{"compound": "amorphous InGaZnO4", "system": "O atom (of a hydroxyl; neighbours Ga at 1.98 Å (which has 5 O), In at 2.20 Å (6 O), Zn at 2.30 Å (5 O); H at 0.969 Å; 0.97 Å from the defect) at interstitial H (charge +1; as a hydroxyl; nearest metals Zn at 2.5 Å, Ga at 2.5 Å, In at 2.6 Å, Zn at 2.6 Å and In at 2.9 Å), 1 eV broadening, energy scale calibrated to ZnO's measured peak", "method": "LAK with a full core hole on r2SCAN geometries", "remark": "not checked against measurements; a learned potential made the glass; includes a lasting rearrangement of the glass", "maximum cross-section σ_max of the 1st of 2 O K-edge absorption peaks [Mb]": 1.18, "absolute height of the 2nd of 2 peaks in the oxygen K-edge absorption spectrum [Mb]": 0.89}
{"compound": "amorphous In-Ga-Zn oxide (In:Ga:Zn = 1:1:4)", "system": "O atom (neighbours Zn at 1.96 Å (which has 4 O), Zn at 1.98 Å (4 O), Zn at 2.02 Å (4 O), Zn at 2.07 Å (5 O)), defect-free, quenched sample 4, 1 eV broadening, energy scale calibrated to ZnO's measured peak", "method": "r2SCAN with a full core hole", "remark": "not checked against measurements; a learned potential made the glass", "maximum cross-section σ_max of the 1st of 4 O K-edge absorption peaks [Mb]": 1.07, "absolute height of the 2nd of 4 peaks in the oxygen K-edge absorption spectrum [Mb]": 0.81, "oxygen K-edge X-ray absorption cross section at peak 3 of 4 [Mb]": 0.62, "O K-edge XAS peak cross-section (peak 4 of 4) [Mb]": 0.38}
{"compound": "amorphous InGaZnO_x (In/Ga/Zn molar ratio 2/1/2)", "system": "O atom (neighbours Zn at 2.05 Å (which has 4 O), In at 2.16 Å (5 O), In at 2.32 Å (5 O), In at 2.32 Å (5 O)), defect-free quenched configuration #1, spectral broadening 1 eV, measured ZnO peak used as the energy calibration standard", "method": "r2SCAN with a full core hole", "remark": "not checked against measurements; a learned potential made the glass", "maximum cross-section σ_max of the 1st of 5 O K-edge absorption peaks [Mb]": 1.09, "absolute height of the 2nd of 5 peaks in the oxygen K-edge absorption spectrum [Mb]": 0.54, "oxygen K-edge X-ray absorption cross section at peak 3 of 5 [Mb]": 0.61, "O K-edge XAS peak cross-section (peak 4 of 5) [Mb]": 0.59, "O K-edge XAS peak cross-section (peak 5 of 5) [Mb]": 0.44}
{"compound": "amorphous InGaZnO_x (In/Ga/Zn molar ratio 3/1/1)", "system": "O atom (of a hydroxyl; neighbours Ga at 2.04 Å (which has 5 O), In at 2.28 Å (5 O), In at 2.34 Å (6 O); H at 0.979 Å; 0.98 Å from the defect) at interstitial H (charge +1; as a hydroxyl; nearest metals Ga at 2.5 Å, Zn at 2.6 Å, In at 2.7 Å, In at 2.9 Å and In at 3.1 Å), 1 eV smearing, energy calibration from the experimental ZnO peak position", "method": "r2SCAN with a full core hole", "remark": "not checked against measurements; a learned potential made the glass", "maximum cross-section σ_max of the 1st of 2 O K-edge absorption peaks [Mb]": 1.43, "absolute height of the 2nd of 2 peaks in the oxygen K-edge absorption spectrum [Mb]": 1.07}
{"compound": "amorphous InGaZnO_x (In/Ga/Zn molar ratio 1/3/2)", "system": "O atom (of a hydroxyl; neighbours Ga at 1.84 Å (which has 4 O), In at 2.17 Å (6 O); H at 0.997 Å; 1.0 Å from the defect) at interstitial H (charge +1; as a hydroxyl; nearest metals Zn at 2.4 Å, Ga at 2.4 Å, In at 2.7 Å, Zn at 3.1 Å and In at 3.1 Å), 1 eV smearing, energy calibration from the experimental ZnO peak position", "method": "r2SCAN with a full core hole", "remark": "not checked against measurements; a learned potential made the glass", "maximum cross-section σ_max of the 1st of 3 O K-edge absorption peaks [Mb]": 0.69, "absolute height of the 2nd of 3 peaks in the oxygen K-edge absorption spectrum [Mb]": 1.34, "oxygen K-edge X-ray absorption cross section at peak 3 of 3 [Mb]": 0.49}
{"compound": "In2O3 with an amorphous structure", "system": "O atom (neighbours In at 2.08 Å (which has 5 O), In at 2.20 Å (6 O), In at 2.29 Å (5 O), In at 2.33 Å (6 O)), 1 eV broadening applied, energies calibrated with the experimental ZnO peak, for defect-free quenched realization 1 after reorganising to a lower-energy structure", "method": "r2SCAN with a full core hole", "remark": "not checked against measurements; a learned potential made the glass", "maximum cross-section σ_max of the 1st of 3 O K-edge absorption peaks [Mb]": 1.28, "absolute height of the 2nd of 3 peaks in the oxygen K-edge absorption spectrum [Mb]": 0.72, "oxygen K-edge X-ray absorption cross section at peak 3 of 3 [Mb]": 0.34}
{"compound": "amorphous In-Zn oxide (In:Zn = 1:3)", "system": "O atom (neighbours Zn at 1.97 Å (which has 4 O), Zn at 1.99 Å (4 O), Zn at 2.01 Å (5 O), Zn at 2.02 Å (4 O)), defect-free, quenched sample 3, 1 eV broadening, energy scale calibrated to ZnO's measured peak", "method": "LAK with a full core hole on r2SCAN geometries", "remark": "not checked against measurements; a learned potential made the glass", "maximum cross-section σ_max of the 1st of 4 O K-edge absorption peaks [Mb]": 0.84, "absolute height of the 2nd of 4 peaks in the oxygen K-edge absorption spectrum [Mb]": 0.95, "oxygen K-edge X-ray absorption cross section at peak 3 of 4 [Mb]": 0.55, "O K-edge XAS peak cross-section (peak 4 of 4) [Mb]": 0.38}
{"compound": "amorphous InGaZnO_x (In/Ga/Zn molar ratio 5/1/3)", "system": "O atom (neighbours Zn at 1.97 Å (which has 4 O), In at 2.13 Å (5 O), In at 2.22 Å (4 O), In at 2.35 Å (6 O); 2.66 Å from the defect) at an O vacancy (charge 0; the missing O was bonded to 3 In and 1 Ga; nearest metals In at 2.0 Å, In at 2.1 Å, In at 2.3 Å, Ga at 2.6 Å and In at 3.5 Å), 1 eV smearing, energy calibration from the experimental ZnO peak position", "method": "r2SCAN with a full core hole", "remark": "not checked against measurements; a learned potential made the glass; it may ionize in a larger cell", "maximum cross-section σ_max of the 1st of 2 O K-edge absorption peaks [Mb]": 0.90, "absolute height of the 2nd of 2 peaks in the oxygen K-edge absorption spectrum [Mb]": 0.90}
{"compound": "amorphous InGaZnO_x (In/Ga/Zn molar ratio 1/3/6)", "system": "O atom (neighbours Ga at 1.87 Å (which has 4 O), Zn at 1.96 Å (4 O), In at 2.17 Å (6 O), Zn at 2.24 Å (5 O)), defect-free quenched configuration #3, spectral broadening 1 eV, measured ZnO peak used as the energy calibration standard", "method": "r2SCAN with a full core hole", "remark": "not checked against measurements; a learned potential made the glass", "maximum cross-section σ_max of the 1st of 2 O K-edge absorption peaks [Mb]": 1.15, "absolute height of the 2nd of 2 peaks in the oxygen K-edge absorption spectrum [Mb]": 0.86}
{"compound": "amorphous InGaZnO_x (In/Ga/Zn molar ratio 5/1/6)", "system": "O atom (neighbours Ga at 1.89 Å (which has 4 O), Zn at 2.04 Å (4 O), In at 2.13 Å (6 O), In at 2.44 Å (6 O)), defect-free quenched configuration #1, spectral broadening 1 eV, measured ZnO peak used as the energy calibration standard", "method": "r2SCAN with a full core hole", "remark": "not checked against measurements; a learned potential made the glass", "maximum cross-section σ_max of the 1st of 3 O K-edge absorption peaks [Mb]": 1.04, "absolute height of the 2nd of 3 peaks in the oxygen K-edge absorption spectrum [Mb]": 0.92, "oxygen K-edge X-ray absorption cross section at peak 3 of 3 [Mb]": 0.37}
{"compound": "amorphous In-Ga oxide (In:Ga = 3:1)", "system": "O atom (of a hydroxyl; neighbours In at 2.22 Å (which has 6 O), In at 2.26 Å (6 O), In at 2.60 Å (7 O); H at 0.975 Å; 0.97 Å from the defect) at interstitial H (charge +1; as a hydroxyl; nearest metals In at 2.6 Å, In at 2.7 Å, In at 2.8 Å, Ga at 2.9 Å and In at 3.5 Å), 1 eV broadening, energy scale calibrated to ZnO's measured peak", "method": "r2SCAN with a full core hole", "remark": "not checked against measurements; a learned potential made the glass", "maximum cross-section σ_max of the 1st of 2 O K-edge absorption peaks [Mb]": 1.28, "absolute height of the 2nd of 2 peaks in the oxygen K-edge absorption spectrum [Mb]": 1.02}
{"compound": "amorphous In-Zn mixed oxide with a molar In-to-Zn ratio of 1:1", "system": "mean spectrum of 8 random O atoms, defect-free quenched configuration #2, spectral broadening 1 eV, measured ZnO peak used as the energy calibration standard", "method": "r2SCAN with half a core hole", "remark": "not checked against measurements; a learned potential made the glass", "maximum cross-section σ_max of the 1st of 2 O K-edge absorption peaks [Mb]": 0.93, "absolute height of the 2nd of 2 peaks in the oxygen K-edge absorption spectrum [Mb]": 0.95}
{"compound": "amorphous InGaZnO_x (In/Ga/Zn molar ratio 10/1/1)", "system": "O atom (neighbours In at 2.06 Å (which has 5 O), In at 2.09 Å (6 O), In at 2.10 Å (5 O)), defect-free quenched configuration #1, spectral broadening 1 eV, measured ZnO peak used as the energy calibration standard", "method": "LAK with a full core hole on r2SCAN geometries", "remark": "not checked against measurements; a learned potential made the glass", "maximum cross-section σ_max of the 1st of 4 O K-edge absorption peaks [Mb]": 0.94, "absolute height of the 2nd of 4 peaks in the oxygen K-edge absorption spectrum [Mb]": 0.66, "oxygen K-edge X-ray absorption cross section at peak 3 of 4 [Mb]": 0.62, "O K-edge XAS peak cross-section (peak 4 of 4) [Mb]": 0.40}
{"compound": "amorphous In-Ga-Zn oxide (In:Ga:Zn = 2:1:1)", "system": "O atom (neighbours Ga at 1.89 Å (which has 4 O), In at 2.11 Å (6 O), Zn at 2.14 Å (4 O), In at 2.25 Å (6 O); 3.95 Å from the defect) at an O vacancy (charge +2; the missing O was bonded to 2 In, 1 Ga and 1 Zn; nearest metals Zn at 2.2 Å, Ga at 2.4 Å, In at 2.4 Å, In at 2.6 Å and Zn at 3.5 Å), 1 eV broadening, energy scale calibrated to ZnO's measured peak", "method": "LAK with a full core hole on r2SCAN geometries", "remark": "not checked against measurements; a learned potential made the glass", "maximum cross-section σ_max of the 1st of 4 O K-edge absorption peaks [Mb]": 1.00, "absolute height of the 2nd of 4 peaks in the oxygen K-edge absorption spectrum [Mb]": 1.00, "oxygen K-edge X-ray absorption cross section at peak 3 of 4 [Mb]": 0.78, "O K-edge XAS peak cross-section (peak 4 of 4) [Mb]": 0.51}
{"compound": "amorphous InGaZnO_x (In/Ga/Zn molar ratio 3/1/2)", "system": "O atom (neighbours Ga at 1.83 Å (which has 4 O), Zn at 1.98 Å (4 O), In at 2.16 Å (5 O), In at 2.57 Å (5 O); 3.87 Å from the defect) at an O vacancy (charge +2; the missing O was bonded to 3 In and 1 Zn; nearest metals Zn at 1.9 Å, In at 2.3 Å, In at 2.4 Å, In at 2.6 Å and In at 3.4 Å), 1 eV smearing, energy calibration from the experimental ZnO peak position", "method": "r2SCAN with half a core hole", "remark": "not checked against measurements; a learned potential made the glass; includes a lasting rearrangement of the glass", "maximum cross-section σ_max of the 1st of 4 O K-edge absorption peaks [Mb]": 1.06, "absolute height of the 2nd of 4 peaks in the oxygen K-edge absorption spectrum [Mb]": 1.04, "oxygen K-edge X-ray absorption cross section at peak 3 of 4 [Mb]": 0.77, "O K-edge XAS peak cross-section (peak 4 of 4) [Mb]": 0.38}
{"compound": "amorphous In-Ga mixed oxide with a molar In-to-Ga ratio of 1:1", "system": "O atom (neighbours In at 2.17 Å (which has 5 O), In at 2.17 Å (5 O), In at 2.19 Å (6 O), In at 2.31 Å (6 O)), defect-free quenched configuration #4, spectral broadening 1 eV, measured ZnO peak used as the energy calibration standard", "method": "r2SCAN with a full core hole", "remark": "not checked against measurements; a learned potential made the glass", "maximum cross-section σ_max of the 1st of 2 O K-edge absorption peaks [Mb]": 1.17, "absolute height of the 2nd of 2 peaks in the oxygen K-edge absorption spectrum [Mb]": 0.93}